With SevenNet-0 (machine-learned potential), we obtain for Cd2Ti2SnO8 in C2/m a heat of formation of -2.15 eV atom⁻¹.
Calculations on Zr5TaGe4 in P4/m with rVV10 (remark: doubtful: it includes the strain energy of another functional's geometry) yield a heat of formation of -0.66 eV atom⁻¹.
With HSE06, we obtain for HLiSeZn in R-3m a heat of formation of -0.64 eV atom⁻¹.
With r2SCAN, we obtain for Cu2HgGeSe3Te in Cm a heat of formation of -0.25 eV atom⁻¹.
With r2SCAN, we obtain for neptunium trihydride (NpH3) in P-3m1 a heat of formation of -0.52 eV atom⁻¹.
Calculations on Cu2MgSi2Zn3 in P3m1 with r2SCAN yield a heat of formation of 0.07 eV atom⁻¹.
Calculations on Al3NiPt2 in I-42d with PBEsol yield a heat of formation of -0.62 eV atom⁻¹.
Calculations on Pb2Hg3SnS6 in P3m1 with LDA yield a heat of formation of -0.40 eV atom⁻¹.
With rVV10, we obtain for LuFeC2 in P4/nmm a heat of formation of -0.27 eV atom⁻¹.
Calculations on HfPt2 in I4/mmm with RPA@r2SCAN yield a heat of formation of -1.07 eV atom⁻¹.
With LDA, we obtain for Hf2NbS8Sn in P2/m (remark: doubtful: it includes the strain energy of another functional's geometry) a heat of formation of -1.22 eV atom⁻¹.
With LAK, we obtain for InOTe2Y in P4/nmm (remark: doubtful: it includes the strain energy of another functional's geometry) a heat of formation of -1.73 eV atom⁻¹.
Calculations on Au2Pd in Cmcm with RPA@r2SCAN yield a heat of formation of -0.09 eV atom⁻¹.
With SevenNet-l3i5 (machine-learned potential), we obtain for CdHg2S4Zn in P3m1 a heat of formation of -0.41 eV atom⁻¹.
Calculations on PtTe4Ti in P2/m with rev-vdW-DF2 yield a heat of formation of -0.45 eV atom⁻¹.
Calculations on Zr4N3 in C2/m with r2SCAN yield a heat of formation of -1.71 eV atom⁻¹.